## initially clean buckled-dimer Si(100)-p(2×2) with 10.2 Cl atoms added per nm², one impact of a neutral 25 eV Ar atom, incident along the normal, on a line that passes 1.95 Å from Cl 1.1 Å below the top and 1.75 Å from Si 4.3 Å below the top, slab at 0 K
RPBE on r²SCAN geometries results
remark: not checked against measurements; a longer run might end differently; one trajectory, not a mean
lasting energy change (of the relaxed slab and whatever left it, at rest, over the untouched slab and the free projectile): 0.98 eV

## the reaction MoOCl4(g) + 2 SiH4(g) → Mo(s) + 2 SiCl2(g) + 4 H2(g) + 1/2 O2(g)
RPBE//rev-vdW-DF2 results
remark: this method missed its lab check, putting depositions too far uphill
electronic reaction energy: 2.88 eV
reaction free energy with each gas at 1 bar (200 °C): 0.44 eV
reaction free energy with each gas at 1 bar (300 °C): -0.02 eV
reaction free energy with each gas at 1 bar (400 °C): -0.49 eV